DFT results

Calculations on Tm3Pt4 (space group R-3) with r2SCAN meta-GGA yield a mass density of 15.63 g/cm3, an energy above the convex hull of competing phases of -8 meV/atom and a total density of states (TDOS) at E_F of 0.32 per eV per atom.

Calculations on the (312) face of Nb3W (space group Pmma) with r2SCAN meta-GGA yield a workfunction of 3.81 eV.

Calculations on HfTaC2 (space group R-3m) with r2SCAN meta-GGA yield a minimum over directions of the r2SCAN phonon-limited resistivity ρ at 300 K of 15.41 uOhm cm, a ratio of the largest to the smallest principal resistivity calculated with r2SCAN of 1.11, a r2SCAN electron-phonon resistivity at 77 K in the Ziman approximation of 2.05 uOhm cm, a temperature coefficient of the phonon-limited resistivity at 300 K in r2SCAN of 0.439 % per K, a Drude momentum relaxation time at T = 300 K calculated with r²SCAN of 7.1 fs and a r2SCAN plasma frequency of 6.45 eV.

Calculations on K3V5O14 (space group P-1) with r2SCAN+rVV10 yield a bulk modulus B_0 of 24 GPa.

With r2SCAN meta-GGA, we obtain for BaAu11Sn (space group C2/m) a bulk modulus B_0 of 100 GPa.

Calculations on BaPbTi2O6 (space group I4mm) with Meep, on r2SCAN with the gap of HSE06 yield an extinction ratio of the wire-grid polarizer at 248 nm of 13.9 dB and a wire grid polariser transmission at 248 nm of 52 %.

Calculations on Mg3VS4 (space group Pm-3m) (start: r²SCAN) with spin-polarised G0W0 from r2SCAN (with PBEsol+U's spin-orbit coupling added) yield an E_g (r²SCAN+G₀W₀+SOC) of 2.75 eV, a CBM exchange splitting Δ_ex (G₀W₀/r²SCAN + SOC) of 0.00 eV and a r2SCAN+G0W0+SOC separation between the conduction band edge and the lowest unoccupied d state of 0.00 eV.

With r2SCAN+rVV10, we obtain for LiScS2 (space group P6_3mc) a cell volume per atom of 19.4 A^3/atom.